DFT results

crystal, space group, functional, remark, formation energy from the elements [eV atom⁻¹]
HgMgS2, C2/c, LDA, -, -0.95
PtSi3TiW, Amm2, optB88-vdW, doubtful: it includes the strain energy of another functional's geometry, -0.21
Co8HfMg3, P3m1, HSE06, doubtful: it includes the strain energy of another functional's geometry, -0.08
Sc5InN6, P4/mmm, PET-OMat-S+D3(BJ) (machine-learned potential), -, -1.74